Simulation summary

| Crystal | Symmetry | Case | Functional | Remark | Result |
|---|---|---|---|---|---|
| amorphous Al2O3 with a surface fluorine density of 7.2 nm⁻² | - | O atom (bonded to C) of intact adsorbed CO2, adsorbate coverage of 0.90 per nm² | HSE06 ΔSCF on r2SCAN+rVV10 geometries | not checked against measurements; one small patch, and a learned potential made the glass; the surface is metastable, as it has a lower form; less sure, as electrons probably drifted into a level that the hole pulls down | core-level O 1s binding-energy shift (relative to O bonded to C in gaseous CO2) 1.01 eV |
| C-type Y2O3 | - | Si substitutional on Y neighboring a N substitutional on O, charge 0, on the Y site with 6 O at 2.25 to 2.33 Å, atom: O with 1 Si at 1.73 Å and 3 Y at 2.43 to 2.47 Å, 1.7 Å from the defect | r2SCAN ΔSCF | such values missed their lab check | core-level O 1s binding-energy shift (relative to the perfect crystal) 0.88 eV; initial-state part of the O 1s shift (relative to the perfect crystal) 0.60 eV; final-state (screening) part of the O 1s shift (relative to the perfect crystal) 0.28 eV |
| a-InZnO (In:Zn = 1:3) | - | O atom (neighbours Zn at 1.97 Å (which has 4 O), Zn at 2.02 Å (4 O), Zn at 2.04 Å (4 O), In at 2.22 Å (6 O)), pristine, quenched model 5 | r2SCAN ΔSCF | not checked against measurements; a learned potential made the glass | core-level O 1s binding-energy shift (relative to its element's mean in the defect-free film) 0.36 eV |
| Al2O3 on (001) silicon | - | O atom (bonded to 1 P at 1.65 Å and 1 Si at 1.67 Å with an angle of 158°; bonded to the added P; 0.1 Å into the Si from the interface) at a Si dangling bond (backed by two Si and one O) with P in place of the Si (charge 0; 0.5 Å into the Si from the interface) in a stack | HSE06 ΔSCF | atoms' shifts narrowly missed their lab check; one small model of the interface; includes this model's interface dipole | core-level O 1s binding-energy shift (relative to the mean line inside the amorphous Al2O3 without the defect) -0.32 eV |
| a-GaZnO (Ga:Zn = 2:1) | - | O atom (neighbours Zn at 1.92 Å (which has 4 O), Zn at 2.00 Å (4 O), Ga at 2.04 Å (5 O), Ga at 2.05 Å (5 O); 3.74 Å from the defect) at interstitial H (charge -1; as H on metal; nearest metals Ga at 1.5 Å, Ga at 2.6 Å, Ga at 2.8 Å, Ga at 3.1 Å and Zn at 3.1 Å) | HSE06 ΔSCF on r2SCAN geometries | not checked against measurements; a learned potential made the glass; usually not the lowest form at this charge; includes a lasting rearrangement of the glass; without the cell's charged background, about 0.2 eV higher per unit of positive charge | core-level O 1s binding-energy shift (relative to its element's mean in the defect-free film) -0.27 eV |
| SiO2-covered Si3N4 | - | O atom (bonded to 2 Si at 1.61 to 1.67 Å with an angle of 126°; 2.4 Å from the defect's centre; 0.8 Å into the amorphous Si3N4 from the interface) at a Si dangling bond (backed by two N and one O) with added Br (charge 0; 0.2 Å into the amorphous SiO2 from the interface) in a stack | HSE06 ΔSCF | atoms' shifts narrowly missed their lab check; one small model of the interface; includes this model's interface dipole | core-level O 1s binding-energy shift (relative to the mean line inside the amorphous SiO2 without the defect) -0.30 eV |
| silanol-terminated SiO2 (α-cristobalite, (101) face) with 4.9 single ≡Si–OH sites per nm² | - | O atom (in ClHOSb; bonded to H and Sb; accepting an H bond from O, donating an H bond to O) of the adsorbed product of the step O-SbCl2* + H2O → O-SbCl(OH)* + HCl (earlier: SbCl3 binds at O-H and loses Cl as HCl), adsorbate coverage of 0.61 per nm² | r2SCAN ΔSCF on r2SCAN+rVV10 geometries | not checked against measurements; the product may have lower forms; less sure, as electrons probably drifted into a level that the hole pulls down | core-level O 1s binding-energy shift (relative to O bonded to 2 H in gaseous H2O) -1.99 eV; final-state (screening) part of the O 1s shift (relative to O bonded to 2 H in gaseous H2O) -2.78 eV |
| non-crystalline In–Ga–Zn oxide with [In]:[Ga]:[Zn] = 2:3:1 | - | O atom (neighbours Ga at 1.90 Å (which has 4 O), Ga at 1.90 Å (4 O), Zn at 2.00 Å (4 O), Zn at 2.15 Å (4 O)), pristine, quenched model 8 | HSE06 ΔSCF on r2SCAN geometries | not checked against measurements; a learned potential made the glass | core-level O 1s binding-energy shift (relative to its element's mean in the defect-free film) 0.87 eV |
| hydroxylated β-Ga2O3(010), with 5.8 terminal OH and 5.8 bridging OH per nm² | - | O atom (in HOZn; bonded to H and Zn, and to Ga of the surface; accepting an H bond from O) of the adsorbed product of the step O-ZnEt* + H2O → O-Zn(OH)* + C2H6 (earlier: ZnEt2 binds at O-H and loses Et as C2H6), coverage 0.73 per nm² | r2SCAN ΔSCF on r2SCAN+rVV10 geometries | not checked against measurements; the product may have lower forms | core-level O 1s binding-energy shift (relative to O bonded to 2 H in gaseous H2O) -2.55 eV; initial-state part of the O 1s shift (relative to O bonded to 2 H in gaseous H2O) 0.53 eV; final-state (screening) part of the O 1s shift (relative to O bonded to 2 H in gaseous H2O) -3.08 eV |
| amorphous In-Ga-Zn oxide (In:Ga:Zn = 1:3:6) | - | O atom (neighbours Ga at 1.83 Å (which has 4 O), Ga at 1.89 Å (4 O), In at 2.25 Å (6 O)), defect-free, quenched sample 5 | LAK ΔSCF on r2SCAN geometries | not checked against measurements; a learned potential made the glass | core-level O 1s binding-energy shift (relative to its element's mean in the defect-free film) 0.39 eV |
| nitrogen-containing SiO2 on the (001) surface of silicon | - | added O atom (bonded to 1 H at 0.96 Å and 1 Si at 1.64 Å with an angle of 125°; 0.2 Å into the amorphous SiO2 from the interface) at a Si dangling bond (backed by three Si) with added OH (charge 0; 0.1 Å into the Si from the interface) in a stack | HSE06 ΔSCF | atoms' shifts narrowly missed their lab check; one small model of the interface | core-level O 1s binding-energy shift (relative to the mean line inside the amorphous SiO2 without the defect) -1.09 eV |
| pristine Cu(111) | - | O atom (bonded to 3 Cu of the surface; one of 2 alike) of the adsorbed product of the step O2 → O* + O* (O2 dissociates at its O-O bond), adsorbate coverage of 1.14 per nm² | PBEsol ΔSCF on r2SCAN+rVV10 geometries | not checked against measurements; the product may have lower forms | core-level O 1s binding-energy shift (relative to O bonded to 2 H in gaseous H2O, after adding the adsorbate-free surface's work function) -5.65 eV |
| monoclinic ZrO2 | P21/c, monoclinic | interstitial O neighboring a Ti substitutional on Zr, charge 0, atom: O with 1 O at 1.48 Å and 3 Zr at 2.12 to 2.71 Å, part of the defect | HSE06 ΔSCF on r2SCAN geometries | such values missed their lab check | core-level O 1s binding-energy shift (relative to the mean over O's sites in the perfect crystal) 2.09 eV |
| hydroxylated monoclinic HfO2(-111) surface (2.3 terminal OH/nm², 2.3 bridging OH/nm²) | - | O atom (in C8H19N2OW; bonded to H and W, and to Hf of the surface) of the adsorbed product of the step O-W(NtBu)2(NMe2)* + H2O → O-W(NtBu)2(OH)* + HNMe2 (earlier: W(NtBu)2(NMe2)2 binds at O-H and loses NMe2 as HNMe2), adsorbate coverage of 0.76 per nm² | HSE06 ΔSCF on r2SCAN+rVV10 geometries | not checked against measurements; the product may have lower forms | core-level O 1s binding-energy shift (relative to O bonded to 2 H in gaseous H2O) -2.32 eV |
| amorphous In-Ga-Zn oxide (In:Ga:Zn = 3:2:1) | - | O atom (of a hydroxyl; neighbours Zn at 2.20 Å (which has 4 O), In at 2.24 Å (6 O), In at 2.26 Å (5 O); H at 0.968 Å; 0.97 Å from the defect) at interstitial H (charge -1; as a hydroxyl; nearest metals In at 2.6 Å, Zn at 2.6 Å, In at 2.7 Å, Ga at 2.8 Å and Ga at 3.0 Å) | LAK ΔSCF on r2SCAN geometries | a learned potential made the glass; it may ionize in a larger cell; metals trap two of the electrons, and in HSE06 such forms are almost never as stable as charge +1; without the cell's charged background, about 0.2 eV higher per unit of positive charge | core-level O 1s binding-energy shift (relative to its element's mean in the defect-free film) 1.54 eV |
| a-InGaO (In:Ga = 1:5) | - | O atom (neighbours Ga at 1.90 Å (which has 5 O), Ga at 1.91 Å (4 O), Ga at 1.92 Å (3 O); 2.62 Å from the defect) at an O vacancy holding one H (charge +1; as H on metal; the missing O was bonded to 1 In and 2 Ga; nearest metals Ga at 1.8 Å, In at 2.3 Å, Ga at 3.0 Å, Ga at 3.6 Å and Ga at 3.7 Å) | HSE06 ΔSCF on r2SCAN geometries | not checked against measurements; a learned potential made the glass; includes a lasting rearrangement of the glass; without the cell's charged background, about 0.2 eV higher per unit of positive charge | core-level O 1s binding-energy shift (relative to its element's mean in the defect-free film) 0.22 eV |